Calculated properties

| Formula | Space group | Theory | Result |
|---|---|---|---|
| ScCoP | Pnma | PBEsol | transport spin polarization (negative if minority spins dominate) 0.0 % |
| NbRh2B2 | P3_1 | r2SCAN | transport spin polarization (negative if minority spins dominate) 0.0 %; minimum plasma energy ħω_p over all directions 1.77 eV; maximum directional plasma frequency ωp,max 1.83 eV; ρ × λ 29.2 10⁻¹⁶ Ω m²; ρλ figure of merit along the optimum axis 28.6 10⁻¹⁶ Ω m²; resistivity × electron MFP, worst axis 30.5 10⁻¹⁶ Ω m² |
| YRuGa | Pnma | r2SCAN | transport spin polarization (negative if minority spins dominate) 0.0 %; minimum plasma energy ħω_p over all directions 2.56 eV; maximum directional plasma frequency ωp,max 3.57 eV; ρ × λ 16.7 10⁻¹⁶ Ω m²; ρλ figure of merit along the optimum axis 12.9 10⁻¹⁶ Ω m²; resistivity × electron MFP, worst axis 24.7 10⁻¹⁶ Ω m² |
| Li5Al6H5 | I4/mmm | r2SCAN+rVV10 | transport spin polarization (negative if minority spins dominate) 0.0 %; square root of the Fermi-surface average of v_F² 12.02 10⁵ m/s; minimum plasma energy ħω_p over all directions 0.25 eV; ρ × λ 12.6 10⁻¹⁶ Ω m²; ρλ figure of merit along the optimum axis 8.4 10⁻¹⁶ Ω m²; maximum directional plasma frequency ωp,max 8.71 eV |